{"compound": "Nb2WB6", "space_group": "R-3m", "method": "HSE", "bulk modulus [GPa]": 313}
{"compound": "Sn2Ge3", "space_group": "R3m", "method": "PET-OMAD-S (machine-learned potential)", "bulk modulus [GPa]": 52}
{"compound": "MgLaAu2Zn2", "space_group": "P-3m1", "method": "vdW-DF2", "bulk modulus [GPa]": 56}
{"compound": "Ir5Cd", "space_group": "P4/mmm", "method": "PET-OMat-S (machine-learned potential)", "bulk modulus [GPa]": 250}
{"compound": "TiPtAl2", "space_group": "P4/mmm", "method": "r²SCAN", "bulk modulus [GPa]": 162}
{"compound": "Hf2SnSe4Te2", "space_group": "P3m1", "method": "rVV10", "bulk modulus [GPa]": 31}
{"compound": "Be5Ti", "space_group": "P6/mmm", "method": "r²SCAN", "bulk modulus [GPa]": 130}
{"compound": "CsSiH2", "space_group": "C2", "method": "GGA-PBEsol", "bulk modulus [GPa]": 9}
{"compound": "Hf3ZrTa2Nb2Ge4", "space_group": "C2", "method": "SevenNet-l3i5 (machine-learned potential)", "bulk modulus [GPa]": 147}
{"compound": "Hf3Mn2In", "space_group": "Cmmm", "method": "optPBE-vdW", "bulk modulus [GPa]": 138}
{"compound": "HfSe2I2", "space_group": "C2/m", "method": "PET-OMat-S+D3(BJ) (machine-learned potential)", "bulk modulus [GPa]": 20}
{"compound": "MgCd2HgSe4", "space_group": "I-42m", "method": "PET-MAD-S 1.6 (machine-learned potential)", "bulk modulus [GPa]": 47}